Computed values

With vdW-DF-cx, we obtain for Mg₂Ca₂SrBa₃ [Immm] a mean density of states in a window of roughly ±0.4 eV centred on E_F of 1.098 states/eV per atom.
Calculations on oxygen on the nitrogen site in filled beta-Mn-type Pd₂Mo₃N (1 in every 4 substituted) with DFT-r2SCAN yield a mean density of states in a window of roughly ±0.4 eV centred on E_F of 0.494 states/eV per atom.
With DFT-r2SCAN, we obtain for a neutral zirconium monovacancy in Zn₆Zr₂Ca [P6/mmm] (supercell of 27 atoms) a mean density of states in a window of roughly ±0.4 eV centred on E_F of 0.652 states/eV per atom.
With DFT-HSE06, we obtain for a neutral Pt vacancy (site 4 of 4) in HfPt9Zn2 [P4/mmm] (24-atom cell) a mean density of states in a window of roughly ±0.4 eV centred on E_F of 0.528 states/eV per atom.
With DFT-r2SCAN, we obtain for Al₅Au₅Sr₂ [Pmmm] a mean density of states in a window of roughly ±0.4 eV centred on E_F of 0.359 states/eV per atom.
With DFT-r2SCAN, we obtain for a neutral germanium monovacancy (site 2 of 3) in Ni₃CuY₂Ge₄ [P-4m2] (supercell of 30 atoms) a mean density of states in a window of roughly ±0.4 eV centred on E_F of 0.490 states/eV per atom.
With HISS, we obtain for Rh₇MoNb₈ [I4mm] (intermediate pair configuration) a mean density of states in a window of roughly ±0.4 eV centred on E_F of 0.691 states/eV per atom.
Calculations on Te substituting for Sb in Sc2AsSb [P63/mmc] (1 in 8) with DFT-r2SCAN (remark: doubtful) yield a mean density of states in a window of roughly ±0.4 eV centred on E_F of 0.284 states/eV per atom.
With DFT-r2SCAN, we obtain for niobium on the rhenium site in a sheet of ReZrS₄ (1 in every 6 substituted) a mean density of states in a window of roughly ±0.4 eV centred on E_F of 0.346 states/eV per atom.
Calculations on AlHf₄C₂Se [P-6m2] with DFT (LDA) yield a mean density of states in a window of roughly ±0.4 eV centred on E_F of 0.254 states/eV per atom.
Calculations on Sb substituting for Sn (site 1 of 2) in GdRu4Sn6 [I-42m] (16.7% Sb) with DFT-HSE06 (remark: doubtful: the average over energy may be far from the value at the Fermi level itself, and can even change the other way) yield a mean density of states in a window of roughly ±0.4 eV centred on E_F of 0.114 states/eV per atom.
Calculations on B2 PdAl [Pm-3m] with r2SCAN+D3(BJ)-ATM+SOC yield a mean density of states in a window of roughly ±0.4 eV centred on E_F of 0.321 states/eV per atom.
With rVV10, we obtain for In substituting for V (6-fold site) in V3B2 [P4/mbm] (1 in 18) a mean density of states in a window of roughly ±0.4 eV centred on E_F of 0.460 states/eV per atom.
Calculations on a neutral oxygen interstitial in Al₅InN₄P₂ [Cm] (supercell of 36 atoms) with optB88-vdW yield a mean density of states in a window of roughly ±0.4 eV centred on E_F of 0.083 states/eV per atom.
Calculations on CoRhLaAs₂ [P4/nmm] with HISS yield a mean density of states in a window of roughly ±0.4 eV centred on E_F of 0.265 states/eV per atom.
Calculations on calcium on the hafnium site (15-fold site) in Hf₅Si₃ [P6₃/mcm] (1 in every 20 substituted) with DFT-r2SCAN yield a mean density of states in a window of roughly ±0.4 eV centred on E_F of 0.443 states/eV per atom.